Simulation summary

crystal, symmetry, case, functional, remark, result
MoSnSSe3, P3m1, at 1.5 GPa, r²SCAN+rVV10, -, volume 21.8 Å³/atom
Cu2ZnSnS2Te2, Fmm2, at 8 GPa, N12, -, volume 21.3 Å³/atom
Hf4RhZn, P4/mmm, -, optB88-vdW, -, density of states within about 0.2 eV of the Fermi level 0.613 states/eV per atom
tetragonal GeS5Sr4, No. 79, -, TM, doubtful: the cell isn't fully relaxed, theoretical band gap 2.32 eV
orthorhombic AgCdCsSe2, No. 67, -, GGA-PBEsol, -, mean electron effective mass 0.24 m_e
cubic LiLuNiSn, No. 216, -2% biaxial strain parallel to (001), GGA-PBEsol, -, lowest optical phonon at the zone centre (negative if imaginary) 142.7 cm⁻¹
tetragonal Al2LiNaTe4, No. 82, -, HSE06, -, theoretical smallest direct gap 3.263 eV
tetragonal CaCdK2Sb2, No. 115, uniaxial strain ε = +2.4% along [100], HSE06, -, volume 35.5 Å³/atom
rhombohedral Cl6Rb2Zr, No. 148, "+3.6% equibiaxial strain in (11-20), other strain components zero", HSE06+D3(BJ), "doubtful: a control may not isolate what it is meant to, or may not be quite as described", theoretical band gap 4.92 eV
tetragonal Cs2Li2SeTe, No. 99, -, HSE06, -, theoretical band gap 3.11 eV
orthorhombic AlAs2Ga3Sb2, No. 25, -0.8% biaxial strain parallel to (100), GGA-PBEsol, -, lowest optical phonon at the zone centre (negative if imaginary) 48.99 cm⁻¹
tetragonal Co2RhSn, No. 123, -, optB88-vdW, -, volume 14.0 Å³/atom
trigonal CHf6NO, No. 149, -, r²SCAN, -, volume 15.5 Å³/atom
tetragonal AlGeKO4, No. 82, fixed KAlSiO4 cell, SOGGA11, without LO-TO splitting, highest zone-center phonon frequency 914 cm-1
rhombohedral Cd2CoMgO4, No. 160, -, PET-OMat-S (machine-learned potential), not the ground state, lowest optical phonon at the zone centre (negative if imaginary) 36.08 cm⁻¹
orthorhombic GeHf2O8Ti, No. 35, fixed Hf2ZrTiO8 cell, HSE06, -, theoretical band gap 3.59 eV
tetragonal AlCCo2Fe, No. 123, +1% biaxial strain parallel to (100), GGA-PBEsol, without LO-TO splitting, highest zone-center phonon frequency 719 cm-1
monoclinic Ag6In, No. 12, -, r²SCAN, -, mean distance from Ag to its 12 nearest neighbours 2.934 Å
Zr2ZnAl3, R-3m, -, r²SCAN, -, density 5.269 g/cm³; mean distance to the nearest neighbour 2.772 Å; lattice constant a 5.305 Å; lattice constant c 12.75 Å; mean distance from the Zr site to its 16 nearest neighbours 3.126 Å
tetragonal CdMg2Se4Zn, No. 111, fixed Mg2CdZnS4 cell, GGA-PBEsol, -, mean electronic relative permittivity 5.902; long-wavelength refractive index (mean over directions) 2.429; birefringence (extraordinary less ordinary index) -0.029
SnBeSeTe, P63mc, -, BEEF-vdW, -, mean electron effective mass 0.50 m_e
rhombohedral FeInLa2O6, No. 148, -, HISS, not the ground state; doubtful, hole mass (harmonic mean over directions) 0.899 m_e
monoclinic HLaS2, No. 11, uniaxial strain ε = -2% along [100], HSE06, -, theoretical band gap 3.39 eV
tetragonal MgPt2Sc3, No. 123, -, HSE06, -, theoretical band gap 0.00 eV
tetragonal CSi3Ta8, No. 89, -, r²SCAN+rVV10, -, formation energy -0.45 eV/atom
orthorhombic AsBaGe2PRu4Sr, No. 38, -, AM05, doubtful: it includes the strain energy of another functional's geometry, formation energy -0.61 eV/atom
tetragonal CdCsLiTe2, No. 119, -, GGA-PBEsol, -, formation energy -0.88 eV/atom
LiGaO2, R-3m, -, SevenNet-0 (machine-learned potential), -, formation energy -1.81 eV/atom
orthorhombic AgSn2, No. 58, -, r²SCAN, -, formation energy 0.18 eV/atom
monoclinic S3SeTi2, No. 6, -, rev-vdW-DF2, -, density of states within about 0.2 eV of the Fermi level 0.208 states/eV per atom
monoclinic Pb3Se2Sn3Te4, No. 12, -, SevenNet-0 (machine-learned potential), -, bulk modulus 39 GPa
SrAg2O2, I41/amd, -, GGA-PBEsol, -, mean electron effective mass 0.96 m_e